Calculated properties

PBEsol on HSE06 geometries gives a La–vacancy defect pair (La_Zr–V_O) in baddeleyite (zirconium dioxide) (charge -2, spin 1/2, on the O site with 3 Zr at a mean 2.09 Å, about C1 symmetry, nucleus: Zr with 6 O at 2.05 to 2.35 Å, 3.31 Å from the atom with the most spin) (remark: hardly checked against measurements for such a metal; the orbital term is left out, and may be large; the isotropic part lacks core polarization) an axial ⁹¹Zr hyperfine coupling b (A∥ = a + 2b) of 2.60 MHz.